* regular near-interface Si–Si bond in SiO$_{2}$/Si$_{0.75}$Ge$_{0.25}$(001) (Si$_{0.75}$Ge$_{0.25}$ pseudomorphic to Si), d$_{int}$ = 1.6 Å in Si$_{0.75}$Ge$_{0.25}$ (interface #1), 1NN shell: 1 O, 3 Si: HISS (remark: one site in one model; one charge is only metastable; the same calculation in HSE06 missed its lab check) transition level above valence band of Si0.75Ge0.25 (+2/+1) -0.19 eV, transition level above valence band of Si0.75Ge0.25 (+2/0) -0.61 eV, transition level above valence band of Si0.75Ge0.25 (+1/0) -1.02 eV
* O vacancy with added H near the interface of HfO2/SiO2 on Si0.75Ge0.25(001) strained to Si, a-SiO$_{2}$ region, distance d = 0.1 Å from interface 1, SiO$_{2}$ on the top Si$_{0.75}$Ge$_{0.25}$(001) face: DFT-r2SCAN (remark: one site in one model; a metastable level in HSE06; the same calculation in HSE06 missed its lab check) transition level above valence band of Si0.75Ge0.25 (+1/0) 0.41 eV, transition level above valence band of Si0.75Ge0.25 (0/-1) 0.35 eV